Calculated properties

At the hybrid DFT (HSE06) level, Al on B's site next to B on N's site in h-BN in P63/mmc (at the measured lattice, charge -1, spin 1/2, about Cs symmetry, nucleus: B with 3 B at 1.62 to 1.82 Å and 1 Al at 1.91 Å, part of the defect and with the most spin) (remark: in a test radical the isotropic part was over 25% off the all-electron value) shows a ¹¹B isotropic HFCC of 161 MHz and an A$_{dip}$(¹¹B) (A∥ = A$_{iso}$ + 2A_dip) of 32.2 MHz.